## an O vacancy with added H near the interface of HfO2/SiO2 on Si(001) (model 2), 2.6 Å into the amorphous SiO2 from interface 1, the upper (001) face of Si against SiO2
HSE results
remark: one site in one model; this method missed its lab check
(+1/0) charge transition level above the Si VBM: 0.34 eV
(0/-1) charge transition level above the Si VBM: 0.89 eV

## bare (0001)-oriented Ru, band of the symmetric Ru-Ti stretch of Ti bonded to two Cl and four Ru (mixed with the symmetric Ti-Cl stretch of Cl bonded to Ru and Ti; one mode per cell) at the reacting site before the step TiCl2* → TiCl* + Cl* (earlier: TiCl4 dissociates at its bond to Cl, then the fragment gives Cl to the face), 1.0 nm² cell
r2SCAN+rVV10 results
mean bond length ⟨r⟩ of the stretching bonds: 2.438 Å
bond-projected interatomic force constant in Cartesian coordinates: 4.4 eV/Å²
contribution of the assigned motion to the band: 35 %

## cubic AsB in F-43m, Y_B, charge +2, Y relaxed off the site, no free-carrier scattering, 1e20 defects/cm³
r2SCAN + T-matrix and Boltzmann transport results
remark: this method missed its lab check on dopants that give free carriers; rough, as its electronic state depends on the k-points; sensitive to a small gap between the defect's levels
decrease in the lattice contribution to the thermal conductivity at 300 K: 94 %
Δ(1/κ) at 300 K: 12 m K/kW

## In-Zn-O in the amorphous phase (In:Zn at. ratio 5:1), In atom (bonded to 6 O; 3.50 Å from the defect) at an O vacancy (charge 0; the missing O was bonded to 4 In; nearest metals In at 1.9 Å, In at 2.3 Å, In at 2.5 Å, In at 2.7 Å and Zn at 3.1 Å)
r²SCAN results
remark: such values missed their lab check, which had only other elements; a learned potential made the glass; it may ionize in a larger cell
¹¹⁵In quadrupolar coupling constant C_Q: -92 MHz
electric field gradient asymmetry parameter: 0.68

## HfO4Zr in P-1, Pt_Hf, an ordered alloy
HSE results
remark: spin-orbit coupling matters here, and is left out; less sure for a partly filled d or f shell; a charge may not be stable; the carriers may be the host's own; the host's gap may be too narrow
(+/2+) defect level above the top of the valence band: 0.03 eV
(+/2+) defect level below the bottom of the conduction band: 5.42 eV

## m-HfO2, C_O–Y_Hf center, charge +2, spin 1/2, on the O site with 3 Hf at a mean 2.08 Å, about C1 symmetry, nucleus: Hf with 6 O at 2.03 to 2.28 Å and 1 C at 2.52 Å, 2.52 Å from the atom with the most spin
r2SCAN on HSE06 geometries results
remark: the isotropic part lacks core polarization
¹⁷⁷Hf isotropic hyperfine parameter a_iso: 57.0 MHz
axial part (A∥ − A_iso)/2 of the ¹⁷⁷Hf hyperfine tensor: 6.08 MHz

## Al3Ti in I4/mmm, interstitial O next to a vacancy of Al, vacancy on the 4d Al site, in a hole beside the vacant site, D022 structure
r²SCAN results
relaxation volume in a 256-site supercell: 1.9 Å3
nearest defect atom–Al distance: 1.94 Å
distance from the O defect atom to the center of the vacant site: 2.25 Å
Bader net charge of the oxygen atom forming the defect: -1.78 e

## acid dissociation [TiO(H2PO4)2(H2O)3] ⇌ [Ti(H2PO4)2(OH)3(H2O)]⁻ + H⁺ in water, ligand, in any protonation state: phosphate
ωB97M-V/C-PCM//B3LYP-D4 with no outer waters and a literature proton hydration energy results
remark: the same calculation in ωB97M-V/SMD missed its lab check
negative base-10 logarithm of the acid dissociation constant at 25 °C: -2.4

## OH/H2O-terminated AlN(0001) (3:1, one adsorbate on each top Al atom), F atom (no bond to the surface; accepting 3 H bonds from O) of reacted HF (split into F (with no bond to the surface) and H (on O)), coverage 1.00 per nm²
HSE06 ΔSCF on r2SCAN+rVV10 geometries results
remark: its lab check passed, but had no case like this; the slab has an unscreened polarization field; the surface is metastable, as it has a lower form; the slab's own field lowers the top's lines by roughly 0.55 eV against the substrate's; other products may be lower
F 1s binding energy (referenced to the vacuum level of the adsorbate-free surface, calibrated to one measured line): 689.12 eV

## reaction ZrCp2Cl2* → ZrCpCl2* + (Cp)* on Si-terminated ZrSi2(021) (axes c < a < b)
harmonic transition-state theory on optB88-vdW//rev-vdW-DF2 results
remark: the same calculation in rev-vdW-DF2 missed its lab check on barriers; the barrier may be far too high, as the path may not begin at the reactant's lowest pose; the saddle is mainly another motion than the bond's breaking
log10 of the forward rate coefficient in s⁻¹ at 200 °C: 2.6
log10 of the forward rate coefficient in s⁻¹ at 300 °C: 4.4
log10 of the forward rate coefficient in s⁻¹ at 400 °C: 5.6
log₁₀(k_−1/s⁻¹), reverse step, per site with θ = 1 for each reacting adsorbate, T = 300 °C: -3.0
log10 of the reactive sticking coefficient at 300 °C: -3.6

## RuO4 adsorbed on CsCl-type RuSi(110), Ru/Si termination, Si precoverage 14.4 nm⁻², 0.97 nm² cell
rev-vdW-DF2 results
remark: the surface itself rearranges; the layer rearranges into a higher form than its reference, and a lower one may exist; it may split as it lands
minimum bond length from adsorbed-species ruthenium to surface silicon: 2.22 Å
minimum bond length from adsorbed-species oxygen to surface silicon: 1.62 Å
largest Ru-O bond length inside the adsorbate: 2.39 Å

## CdTe in F-43m, in tension along [211], other stresses relaxed
GGA-PBEsol results
remark: the same calculation in r2SCAN missed its lab check
theoretical tensile strength, taken at the first true-stress peak: 6.72 GPa

## Si, Zn_Si–Cr_i center, net spin 4 μB at charge 0 and 5 μB at charge -1
r²SCAN results
remark: this method missed its lab check
(−/0) defect level above the top of the valence band: 0.66 eV
(−/0) defect level below the bottom of the conduction band: 0.11 eV

## bare (110)-oriented Mo, band of the symmetric C-H stretch of CH3 bonded to Si (one mode per cell) at the reacting site before the step Cl* + SiMe3* → SiMe3Cl (earlier: SiMe3Cl dissociates at its bond to Cl), 1.1 nm² cell
rev-vdW-DF2 results
remark: not checked against measurements
per-cell infrared absorption intensity for light polarized normal to the surface: 8.5 km/mol

## monoclinic ZrO2 in P21/c, Ga on Zr's site next to a vacancy of O, charge +2, spin 1/2, on the O site with 3 Zr at a mean 2.09 Å, about C1 symmetry, nucleus: Zr with 7 O at 2.03 to 2.68 Å, 2.68 Å from the atom with the most spin
PBEsol on HSE06 geometries results
quadrupole interaction constant eQV_zz/h for zirconium-91: -62.4 MHz
integrated spin magnetization in the atom's Voronoi volume: -0.005 electrons

## α-quartz GeO2 in P3121, Mg on Ge's site, net spin 4 μB at charge +2 and 3 μB at charge +1, in a metastable form at charge +1
DD-r2SCAN results
remark: it has rearranged away from the named sites; the same atoms are lower as another defect; the spin is unsure; such values missed their lab check
photoluminescence linewidth at 0 K for recombination of a conduction-band electron with the defect in charge state +2: 0.57 eV
emission FWHM at 0 K for hole capture in charge state +1: 0.55 eV

## Ga-Zn-O in the amorphous phase (Ga:Zn at. ratio 2:1), H atom (of a hydroxyl; nearest O at 0.979 and 1.99 Å; its O has Ga at 1.89 Å (which has 4 O), Ga at 2.14 Å (5 O)) at interstitial H (charge +1; as a hydroxyl; nearest metals Ga at 2.3 Å, Ga at 2.6 Å, Ga at 2.7 Å, Ga at 3.1 Å and Ga at 3.3 Å)
r²SCAN results
remark: such values missed their lab check, which had only other elements; a learned potential made the glass; includes a lasting rearrangement of the glass
²H quadrupolar coupling constant (C_Q): 0.256 MHz
electric field gradient asymmetry parameter: 0.09

## pristine (0001) surface of hexagonal La2O3, ordered monolayer of the amine C8H19N (R-NH2 → RNH2*, R = octyl), 2.99 molecules per nm², 2 per cell
rev-vdW-DF2 results
number of gauche torsions along the tails, N_g: 0 per cell
number of adsorbate–surface bonds averaged over the molecules: 1 per molecule
mean molecule–substrate nitrogen–lanthanum bond distance: 2.74 Å

## adsorbate-free Cu (111) facet, N atom (bonded to H and 2 C, and to Cu of the surface) of intact adsorbed HNEtMe, coverage 1.14 per nm²
RPBE ΔSCF on r2SCAN+rVV10 geometries results
remark: its lab check passed, but had no case like this
E_B(N 1s) (E_F = 0, calibrated to one experimental line): 399.70 eV

## reactant complex of the gas-phase ligand exchange Ir(Me-amd)(CO)2 + AlCl3 → IrCl(CO)2 + Al(Me-amd)Cl2, singlet; Me-amd: N,N'-dimethylacetamidinate
ωB97X-D3(BJ) results
Ir–N distance (bond broken in the reaction): 2.09 Å
Mayer bond order of the reaction's scissile Ir–N bond: 0.89
Al–Cl distance (bond broken in the reaction): 2.12 Å
Mayer bond order of the reaction's scissile Al–Cl bond: 1.10
r(Ir–Cl) for the bond made in the reaction: 3.50 Å
Ir-Cl MBO (bond formed on reaction): 0.05

## hexagonal BN, Be_B–N_B center, at the measured lattice, charge 0, spin 1/2, about Cs symmetry, nucleus: Be with 3 N at 1.53 to 1.59 Å, part of the defect, 2.55 Å from the atom with the most spin
r2SCAN on HSE06 geometries results
isotropic ⁹Be HFCC a_iso: 1.20 MHz
dipolar hyperfine coupling constant T of ⁹Be (A∥ = a_iso + 2T): -0.48 MHz
quadrupole interaction constant eQV_zz/h for ⁹Be: 2.22 MHz
integrated spin magnetization in the atom's Voronoi volume: 0.010 electrons

## an O vacancy near the interface of SiO2 on Si0.5Ge0.5(001) strained to Si, 5.7 Å into the amorphous SiO2 from interface 1, total charge 0, reaction: Si-Si + a free H atom → Si• + H-Si, or a bridge of H
r²SCAN results
remark: one path at one site in one model; the start is hardly a minimum; not checked against measurements
ΔE‡ (forward): 0.00 eV
total-energy change from initial to final state: -1.70 eV

## diffusion of the interstitial B along the (131) twin boundary in C54 TiSi2, with a the shortest axis and c the longest
RPBE results
remark: not checked against measurements
defect formation energy at the boundary minus that of the same defect in bulk TiSi2: -0.31 eV

## surface reaction CH2CHCH2_ads → CH2CHCH_ads + H_ads on single-crystal Rh(100)
RPBE//rev-vdW-DF2 results
intrinsic activation energy of the surface step, from the adsorbed reactant: 0.48 eV